Calculated properties

At the r²SCAN+D3 level, AsTe glass (atomic ratio As:Te = 35:65) (remark: a learned potential made the glass) shows an energy of formation of 0.113 eV atom⁻¹. According to r²SCAN with HSE06's shift, Hf–La–O glass (21.7 at.% Hf, 13.9 at.% La and 64.3 at.% O) (remark: a learned potential made the glass) has a calculated Tauc gap of 5.469 eV and a refractive index at 633 nm of 2.073. At the r²SCAN+rVV10 level, Ti–W–Si–O glass (20.7 at.% Ti, 7.4 at.% W, 2.8 at.% Si and 69.1 at.% O) (remark: a learned potential made the glass) shows a density ρ of 4.40 g/cm^3. At the r²SCAN+rVV10 level, Ca–Al–Si–O glass (16.6 at.% Ca, 15.8 at.% Al, 9.1 at.% Si and 58.5 at.% O) (remark: a learned potential made the glass) shows a κ_min (Cahill-Pohl, 300 K) of 1.1 W/mK, a Cahill-Pohl lower limit to the thermal conductivity at high T of 1.3 W/mK, a longitudinal sound speed cL of 6.25 km/s and a shear wave speed of 3.34 km/s. According to a learned potential, Al–Y–Si–Ta–O glass (15.8 at.% Al, 9.9 at.% Y, 5.9 at.% Si, 5.1 at.% Ta and 63.2 at.% O) has a density ρ of 4.368 g/cm^3, a number density of 76.949 atoms/nm³ and an average cation coordination number of 5.140. According to r²SCAN+rVV10, amorphous Si46N34C20 at 2.993 g/cm³ (remark: a learned potential made the glass) has a κ_min (Cahill-Pohl, 300 K) of 1.6 W/mK, a Cahill-Pohl lower limit to the thermal conductivity at high T of 2.6 W/mK, a longitudinal sound speed cL of 10.5 km/s and a shear wave speed of 6.41 km/s. According to r²SCAN+rVV10, Sn–Ga–Si–O glass (22.1 at.% Sn, 6.9 at.% Ga, 5.5 at.% Si and 65.5 at.% O) (remark: a learned potential made the glass) has a harmonic heat capacity at 500 K of 0.505 J/(g K) and a harmonic heat capacity at 600 K of 0.525 J/(g K). At the r²SCAN+rVV10 level, Si–P–Mg–O glass (21.3 at.% Si, 8.8 at.% P, 2.6 at.% Mg and 67.3 at.% O) (remark: a learned potential made the glass) shows a density ρ of 2.330 g/cm^3, a modulus of elasticity of 61.984 GPa, an average cation coordination number of 4.052, a mean nearest-neighbour bond distance of 1.631 Å and a formation energy E_f of -2.761 eV atom⁻¹. According to r²SCAN+rVV10, amorphous Hf78W22 oxide (remark: a learned potential made the glass) has a κ_min (Cahill-Pohl, 300 K) of 0.79 W/mK, a Cahill-Pohl lower limit to the thermal conductivity at high T of 0.85 W/mK, a longitudinal sound speed cL of 4.19 km/s and a shear wave speed of 2.22 km/s. According to r²SCAN+rVV10, amorphous Si85Al15 oxide (remark: a learned potential made the glass; this method failed its lab check; its conductivities tend to be low) has a thermal conductivity at 100 K from Allen-Feldman theory of 0.465 W/mK, a thermal conductivity at 150 K from Allen-Feldman theory of 0.653 W/mK, a thermal conductivity at 200 K from Allen-Feldman theory of 0.784 W/mK, a thermal conductivity at 250 K from Allen-Feldman theory of 0.878 W/mK, a thermal conductivity at 400 K from Allen-Feldman theory of 1.05 W/mK and a thermal conductivity at 500 K from Allen-Feldman theory of 1.11 W/mK. According to DFT-r2SCAN, the Si_{Hf} defect in HfSiO4 glass (mean value for the sites sampled) (remark: the same calculation in HSE06 failed its lab check; a learned potential made the glass) has a (+/0) CTL above the VBM of 0.06 eV, an acceptor ionization energy (0/-) of 4.65 eV, a (-/2-) CTL above the VBM of 4.07 eV and a (0/2-) CTL above the VBM of 4.36 eV. At the r²SCAN+rVV10 level, Si–Al–O–N glass (24.1 at.% Si, 12.4 at.% Al, 56.5 at.% O and 7 at.% N) (remark: a learned potential made the glass; this method failed its lab check; its conductivities tend to be low) shows a diffuson thermal conductivity (Allen-Feldman) at 300 K of 0.984 W/mK and a heat diffusivity at 300 K of 0.516 mm²/s.